Computed values

When a neutral native Mg interstitial in CaMgRb2F6 in Fm-3m (30-atom cell) is calculated with DFT (PBE), the calculated max. energy gap near E_F is 4.826 eV and the calculated energy gap between occupied and unoccupied states is 1.553 eV.